Computed values

an antiparallel bilayer of Bi2SeTe2 with its upper layer shifted 1/6 of the cell's long diagonal from AbCaB BaCbA stacking (sites lettered from the bottom, anions in capitals, AbCaB CbAcB is at 1/3) was studied in r2SCAN+rVV10 (remark: not checked against measurements), where its energy relative to AbCaB CbAcB stacking equals 76.80 meV per unit cell, its distance from the top atomic plane of the lower layer to the bottom atomic plane of the upper layer equals 3.687 Å and its electrostatic potential offset between vacuum plateaus (top minus bottom) equals 5.3 mV.